At the PBEsol level, Pd5Ni in P-62m shows an a-axis length of 4.674 angstrom, a c-axis lattice parameter of 4.454 angstrom, a ρ of 11.64 g/cm^3 and an average nearest-neighbour interatomic distance of 2.675 angstrom. At the MN15-L level, Y2ScInO6 in R-3 (remark: doubtful) shows a direction-averaged hole mass m_h (harmonic mean) of 1.389 mₑ. At the PBEsol level, BaBiO3 in Pm-3m (at 2 GPa) shows an incompressibility of 129 GPa. As measured, BaBiO3 (C2/m) has a bulk modulus of 157 GPa (high-pressure X-ray diffraction). At the MACE-MPA-0 (machine-learned potential) level, Ti2Cu3Ag3 in Pmm2 ((001) in-plane biaxial strain of +1.2%) shows a volume of 15.5 Å³ per atom. According to DD-r2SCANH, LiAg2TaSe4 in P-42m has a calculated VBM–CBM gap of 2.80 eV. At the SevenNet-l3i5 (machine-learned potential) level, NaAlSiO4 in C2 shows a formation energy from the elements of -2.71 eV per atom. In the lab, NaAlSiO4 (nepheline, P63) shows a formation enthalpy of -2090.4 kJ/mol (298 K). At the HSE06 level, Sr2CrTaO6 in P4/mbm (FM state) shows a magnetic moment per atom of 0.30 μ_B/atom. At the PBEsol+SOC level, Ta3Co in Cmmm (at 8 GPa) shows a volume of 15.2 Å³ per atom. According to HSE06, UCuSb2 in P4/nmm has a formation energy from the elements of -0.61 eV per atom. According to PBEsol, Ti5Fe3 in Cmmm has a formation energy from the elements of -0.26 eV per atom. According to PBEsol, Bi3RuFe2O9 in C2/m has a magnetic moment per atom of 0.45 μ_B/atom. According to PBEsol, Ni6Pd2Sn3Sb in Pmm2 has a formation energy from the elements of -0.19 eV per atom. According to r2SCAN, BaCuPO4 in I-4 has a calculated VBM–CBM gap of 1.60 eV. At the r2SCAN level, Ti3MoAl2 in P4/mmm shows a D(E) averaged from about 0.2 eV below to about 0.2 eV above E_F of 0.613 states/eV per atom. According to TASK, BaZrN2 in P4/nmm has a direction-averaged hole mass m_h (harmonic mean) of 0.679 mₑ. At the SCAN level, Mn4GaC2As in P-6m2 (pressure: 3 GPa) shows a volume of 11.0 Å³ per atom.